CdI2-type nickel dioxide / Boltzmann equation in r2SCAN+U+rVV10 / relative contribution of phonon coherences to the lattice thermal conductivity at 300 K (BTE, r2SCAN+U) 0.06 % / κ_lat along the lowest-conductivity axis (T = 300 K, BTE, r²SCAN+U) 5.38 W m-1 K-1 / r2SCAN+U Boltzmann-transport phonon thermal conductivity anisotropy factor (highest/lowest direction) at T = 300 K 77.41 / r2SCAN+U BTE mode-averaged phonon linewidth normalized by frequency at 300 K 0.17 % / average κL at 300 K (r2SCAN+U+vdW) 279.40 W m-1 K-1
Ca₂AlCrO₅ in Ima2, No. 46 / Boltzmann equation in r2SCAN+U / relative contribution of phonon coherences to the lattice thermal conductivity at 300 K (BTE, r2SCAN+U) 13.44 % / r2SCAN+U BTE mode-averaged phonon linewidth normalized by frequency at 300 K 2.08 %
Ca₆YMn(BO₃)₆ in P1̄, No. 2 / Boltzmann equation in r2SCAN+U / relative contribution of phonon coherences to the lattice thermal conductivity at 300 K (BTE, r2SCAN+U) 55.54 % / r2SCAN+U BTE mode-averaged phonon linewidth normalized by frequency at 300 K 5.84 %
GdCuO2 in R-3m / Boltzmann equation in r2SCAN+U / relative contribution of phonon coherences to the lattice thermal conductivity at 300 K (BTE, r2SCAN+U) 1.00 % / mean relative phonon linewidth at 300 K (r2SCAN+U) 2.2 %
WO₂F in C2/c, No. 15 / Boltzmann equation in r2SCAN+U / relative contribution of phonon coherences to the lattice thermal conductivity at 300 K (BTE, r2SCAN+U) 4.15 % / mean relative phonon linewidth at 300 K (r2SCAN+U) 2.3 %
Cu₃ZnV₄O₁₄ in P1, No. 1 / Boltzmann equation in r2SCAN+U / relative contribution of phonon coherences to the lattice thermal conductivity at 300 K (BTE, r2SCAN+U) 43.00 % / mean relative phonon linewidth at 300 K (r2SCAN+U) 5.7 %
BaMn₂O(PO₄)₂ in C2, No. 5 / Boltzmann equation in r2SCAN+U / relative contribution of phonon coherences to the lattice thermal conductivity at 300 K (BTE, r2SCAN+U) 10.23 % / r2SCAN+U BTE mode-averaged phonon linewidth normalized by frequency at 300 K 2.29 %
CrNbO4 in C2/m / Boltzmann equation in r2SCAN+U / relative contribution of phonon coherences to the lattice thermal conductivity at 300 K (BTE, r2SCAN+U) 1.95 % / r2SCAN+U BTE mode-averaged phonon linewidth normalized by frequency at 300 K 1.07 %
ferberite (iron tungstate) / Boltzmann equation in r2SCAN+U / relative contribution of phonon coherences to the lattice thermal conductivity at 300 K (BTE, r2SCAN+U) 7.87 % / r2SCAN+U BTE mode-averaged phonon linewidth normalized by frequency at 300 K 2.42 %
MgNi₂F₆ in P3̄1m, No. 162 / Boltzmann equation in r2SCAN+U / relative contribution of phonon coherences to the lattice thermal conductivity at 300 K (BTE, r2SCAN+U) 3.44 % / mean relative phonon linewidth at 300 K (r2SCAN+U) 1.2 %
Gd2MoO6 in C2/c / Boltzmann equation in r2SCAN+U / relative contribution of phonon coherences to the lattice thermal conductivity at 300 K (BTE, r2SCAN+U) 19.55 % / r2SCAN+U BTE mode-averaged phonon linewidth normalized by frequency at 300 K 2.44 %
LiVF₃ in R3c, No. 161 / Boltzmann equation in r2SCAN+U / relative contribution of phonon coherences to the lattice thermal conductivity at 300 K (BTE, r2SCAN+U) 17.71 % / r2SCAN+U BTE mode-averaged phonon linewidth normalized by frequency at 300 K 4.04 %
MgV₂(AsO₄)₂F₂ in P1, No. 1 / Boltzmann equation in r2SCAN+U / relative contribution of phonon coherences to the lattice thermal conductivity at 300 K (BTE, r2SCAN+U) 25.79 % / r2SCAN+U BTE mode-averaged phonon linewidth normalized by frequency at 300 K 3.50 %
MnFeO₃ in Ibca, No. 73 / Boltzmann equation in r2SCAN+U / relative contribution of phonon coherences to the lattice thermal conductivity at 300 K (BTE, r2SCAN+U) 9.74 % / r2SCAN+U BTE mode-averaged phonon linewidth normalized by frequency at 300 K 2.16 %
Ca2VO3 in P-3m1 / Boltzmann equation in r2SCAN+U / relative contribution of phonon coherences to the lattice thermal conductivity at 300 K (BTE, r2SCAN+U) 1.00 % / r2SCAN+U BTE mode-averaged phonon linewidth normalized by frequency at 300 K 0.80 %
Ni2Ge3O8 in C2/m / Boltzmann equation in r2SCAN+U / relative contribution of phonon coherences to the lattice thermal conductivity at 300 K (BTE, r2SCAN+U) 2.11 % / r2SCAN+U BTE mode-averaged phonon linewidth normalized by frequency at 300 K 1.36 %
2H-silver ferrite / Boltzmann equation in r2SCAN+U / relative contribution of phonon coherences to the lattice thermal conductivity at 300 K (BTE, r2SCAN+U) 0.88 % / mean relative phonon linewidth at 300 K (r2SCAN+U) 1.7 %
Zn₂GeO₄ (zinc germanate) in Imma, No. 74 / Boltzmann equation in r2SCAN+U / relative contribution of phonon coherences to the lattice thermal conductivity at 300 K (BTE, r2SCAN+U) 3.81 % / r2SCAN+U Boltzmann-transport phonon thermal conductivity anisotropy factor (highest/lowest direction) at T = 300 K 1.21 / κ_lat along the lowest-conductivity axis (T = 300 K, BTE, r²SCAN+U) 11.30 W m-1 K-1 / r2SCAN+U BTE mode-averaged phonon linewidth normalized by frequency at 300 K 2.04 % / orientation-averaged phonon thermal conductivity at T = 300 K from r²SCAN+U Boltzmann transport calculations 12.12 W m-1 K-1 / r2SCAN+U direction-averaged lattice thermal conductivity κL for 50 nm grains at 300 K 5.4 W m-1 K-1
AlVO4 in P-1 / Boltzmann equation in r2SCAN+U / relative contribution of phonon coherences to the lattice thermal conductivity at 300 K (BTE, r2SCAN+U) 8.16 % / r2SCAN+U Boltzmann-transport phonon thermal conductivity anisotropy factor (highest/lowest direction) at T = 300 K 1.36 / lattice thermal conductivity along the least conductive direction at 300 K (r2SCAN+U) 6.67 W m-1 K-1 / r2SCAN+U BTE mode-averaged phonon linewidth normalized by frequency at 300 K 1.32 % / orientation-averaged phonon thermal conductivity at T = 300 K from r²SCAN+U Boltzmann transport calculations 7.97 W m-1 K-1
A-site-ordered perovskite YCu₃Cr₄O₁₂ / Boltzmann equation in r2SCAN+U / relative contribution of phonon coherences to the lattice thermal conductivity at 300 K (BTE, r2SCAN+U) 8.83 % / r2SCAN+U BTE mode-averaged phonon linewidth normalized by frequency at 300 K 1.49 %
Sr₂Mn(CO₃)F₅ in P2₁/c, No. 14 / Boltzmann equation in r2SCAN+U / relative contribution of phonon coherences to the lattice thermal conductivity at 300 K (BTE, r2SCAN+U) 49.05 % / mean relative phonon linewidth at 300 K (r2SCAN+U) 6.2 %
Mn₂VO₅ in C2/c, No. 15 / Boltzmann equation in r2SCAN+U / relative contribution of phonon coherences to the lattice thermal conductivity at 300 K (BTE, r2SCAN+U) 18.21 % / r2SCAN+U BTE mode-averaged phonon linewidth normalized by frequency at 300 K 3.41 %
VB₂O₄ in C2/c, No. 15 / Boltzmann equation in r2SCAN+U / relative contribution of phonon coherences to the lattice thermal conductivity at 300 K (BTE, r2SCAN+U) 0.82 % / mean relative phonon linewidth at 300 K (r2SCAN+U) 0.5 %
3R-cuprous ferrite / Boltzmann equation in r2SCAN+U+rVV10 / relative contribution of phonon coherences to the lattice thermal conductivity at 300 K (BTE, r2SCAN+U) 0.68 % / mean relative phonon linewidth at 300 K (dispersion-corrected r2SCAN+U) 2.03 %